tungsten arsenide WAs in P6_3mc
functional: DFT (PBE)
density of states within about 0.4 eV of the Fermi level: 0.951 states/eV per atom